Calculated properties

formula  symmetry  case  theory  surface energy per unit area [J/m2]
FrRbO₄(010)  C2/m  8.5 Å thick film  r²SCAN  0.27